Calculated properties

## Al interstitial in a-WO3, q = +3, mean over supercells
HSE06 on r2SCAN geometries results
remark: not checked against measurements; a learned potential made the glass; a lower path may be missing
barrier to migrate 10 Å from its lowest site: 2.94 eV

## Cu interstitial in a-Si4O5N2, q = +1, mean over supercells
r2SCAN results
remark: not checked against measurements; a learned potential made the glass
barrier to migrate 10 Å from its lowest site: 1.82 eV

## extra Cu atom in low-density amorphous SiO2, q = 0, mean over supercells
r2SCAN+rVV10 on r2SCAN geometries results
remark: not checked against measurements; the glass is a bond-switching model
barrier to migrate 10 Å from its lowest site: 0.51 eV

## Al interstitial in a-TeO2, q = +3, mean over supercells
r2SCAN+rVV10 on r2SCAN geometries results
remark: not checked against measurements; a learned potential made the glass; a saddle is unconfirmed; a lower path may be missing
barrier to migrate 10 Å from its lowest site: 2.99 eV

## Pb interstitial in a-Al2O3, q = +2, mean over supercells
r2SCAN results
remark: not checked against measurements; a learned potential made the glass; a lower path may be missing
barrier to migrate 10 Å from its lowest site: 4.58 eV

## single Zn impurity in hydrogenated a-SiC with 42% H, q = 0, mean over supercells
DD-PBE0 on r2SCAN geometries results
remark: not checked against measurements; the glass is a bond-switching model
barrier to migrate 10 Å from its lowest site: 2.25 eV

## an extra Ge atom in amorphous SiO2, charge 0, mean over cells
DD-PBE0 on r2SCAN geometries results
remark: not checked against measurements; a learned potential made the glass; an electronic state is unsure
barrier to migrate 10 Å from its lowest site: 2.14 eV

## Al interstitial in a-Y2Si2O7, q = +3, mean over supercells
r2SCAN+rVV10 on r2SCAN geometries results
remark: not checked against measurements; a learned potential made the glass; a lower path may be missing
barrier to migrate 10 Å from its lowest site: 4.55 eV

## Li interstitial in a-Zn2SiO4, q = +1, mean over supercells
DD-PBE0 on r2SCAN geometries results
remark: not checked against measurements; a learned potential made the glass; a lower path may be missing
barrier to migrate 10 Å from its lowest site: 1.17 eV

## extra Rh atom in FSG dielectric (SiOF) (7% F), q = 0, mean over supercells
DD-PBE0 on r2SCAN geometries results
remark: not checked against measurements; the glass is a bond-switching model
barrier to migrate 10 Å from its lowest site: 0.66 eV

## a-SiOₓ with x = 1.5 and one extra Ca atom, q = +1, mean over supercells
DD-PBE0 on r2SCAN geometries results
remark: not checked against measurements; the glass is a bond-switching model; charge or spin leaves the guest in some cells
barrier to migrate 10 Å from its lowest site: 0.92 eV

## extra Ru atom in borophosphosilicate glass with 3 B and 2 P per 14 Si, q = 0, mean over supercells
DD-PBE0 on r2SCAN geometries results
remark: not checked against measurements; the glass is a bond-switching model
barrier to migrate 10 Å from its lowest site: 1.91 eV

## Cu interstitial in a-WO3, q = +2, mean over supercells
DD-PBE0 on r2SCAN geometries results
remark: not checked against measurements; a learned potential made the glass; a lower path may be missing
barrier to migrate 10 Å from its lowest site: 2.19 eV

## an extra Na atom in amorphous WO3, charge +1, mean over cells
DD-PBE0 on r2SCAN geometries results
remark: not checked against measurements; a learned potential made the glass
barrier to migrate 10 Å from its lowest site: 0.69 eV

## Ca_i in a-SiBCN:H (8% H), q = 0, mean over supercells
r2SCAN results
remark: not checked against measurements; the glass is a bond-switching model; the guest binds to a flaw of the glass in some cells; a lower path may be missing
barrier to migrate 10 Å from its lowest site: 2.61 eV

## an extra Na atom in amorphous Zn2SiO4, charge +1, mean over cells
r2SCAN results
remark: not checked against measurements; a learned potential made the glass; may be too low, as a lower state was found
barrier to migrate 10 Å from its lowest site: 1.95 eV

## an extra Li atom in amorphous sp²-bonded BN, charge +1, mean over cells
DD-PBE0 on r2SCAN geometries results
remark: not checked against measurements; the glass is a bond-switching model
barrier to migrate 10 Å from its lowest site: 1.49 eV

## an extra Pb atom in amorphous SiO2, charge +1, mean over cells
HSE06 on r2SCAN geometries results
remark: the same calculation in r2SCAN missed its lab check; a learned potential made the glass
barrier to migrate 10 Å from its lowest site: 0.94 eV

## extra aluminum atom in porous organosilicate glass (SiCOH) with a 2:3 methyl-to-Si ratio, q = 0, mean over supercells
HSE06 on r2SCAN geometries results
remark: not checked against measurements; the glass is a bond-switching model; a lower path may be missing
barrier to migrate 10 Å from its lowest site: 2.47 eV

## Mo interstitial in a-HfAl2O5, q = 0, mean over supercells
PBEsol on r2SCAN geometries results
remark: not checked against measurements; a learned potential made the glass; a saddle is unconfirmed; a lower path may be missing
barrier to migrate 10 Å from its lowest site: 3.25 eV

## an extra Mo atom in porous organosilicate glass (SiCOH) with two methyl groups to three Si, charge +1, mean over cells
r2SCAN+rVV10 on r2SCAN geometries results
remark: not checked against measurements; the glass is a bond-switching model; an electronic state is unsure; a saddle is unconfirmed; a lower path may be missing
barrier to migrate 10 Å from its lowest site: 2.46 eV

## interstitial Ru impurity in carbon-doped silicon oxide (SiCOH) with 2 CH3 per 3 Si, q = 0, mean over supercells
DD-PBE0 on r2SCAN geometries results
remark: not checked against measurements; the glass is a bond-switching model; a saddle is unconfirmed; a lower path may be missing; an electronic state is unsure
barrier to migrate 10 Å from its lowest site: 3.53 eV

## extra Bi atom in FSG dielectric (SiOF) (7% F), q = 0, mean over supercells
DD-PBE0 on r2SCAN geometries results
remark: not checked against measurements; the glass is a bond-switching model
barrier to migrate 10 Å from its lowest site: 2.18 eV

## Zn interstitial in a-Al2O3, q = +2, mean over supercells
HSE06 on r2SCAN geometries results
remark: not checked against measurements; a learned potential made the glass; a lower path may be missing
barrier to migrate 10 Å from its lowest site: 2.63 eV